DFT results

crystal	space group	system	functional	remark	substitution energy [eV]
SrMgAu2Ge2	#12	Cu dopant on an Au site (CuAu), 1 in 8	DFT (LDA)	doubtful: it includes the strain energy of another functional's geometry	0.71